1. low-density amorphous InGaZnO₄ (5.24 g/cm³), O atom (bonded to 2 In and 2 Zn; 3.39 Å from the defect) at interstitial H (charge +1; as a hydroxyl; nearest metals Ga at 2.3 Å, Zn at 2.6 Å, In at 2.6 Å, Zn at 3.1 Å and Zn at 3.4 Å): LAK on r²SCAN geometries (remark: such values missed their lab check; a learned potential made the glass) nuclear quadrupole coupling constant C_Q of ¹⁷O 1.71 MHz